Computed values

Calculations on KNbOCl4 (C2) with HSE06 yield a calculated E_gap of 3.68 eV.